Simulation summary

| compound | symmetry | system | method | mean atomic volume [A^3/atom] |
|---|---|---|---|---|
| BaPbZnO3 | Imm2, orthorhombic | at 2.5 gigapascals | GGA-PBEsol | 16.0 |
| ordered TlMg0.5Zn0.5H3 | Fm-3m, cubic | biaxially strained by +0.8% in the (110) plane | PET-MAD-S 1.6 (machine-learned potential) | 12.4 |